According to r2SCAN meta-GGA, tetragonal HfCuIn<sub>2</sub> [P4/mmm, tetragonal] has a density of states at the Fermi level of 0.31 per eV per atom.

According to r2SCAN+rVV10, monoclinic TlSe<sub>2</sub>Cl<sub>6</sub> [C2/c, monoclinic] has a density of states at the Fermi level of 0.24 per eV per atom.

At the r2SCAN meta-GGA level, HfV6Ga6 [Immm] shows a density of states at the Fermi level of 0.55 per eV per atom.

At the r2SCAN meta-GGA level, tetragonal W<sub>2</sub>RhIr<sub>9</sub> [P4/mmm, tetragonal] shows a density of states at the Fermi level of 0.72 per eV per atom.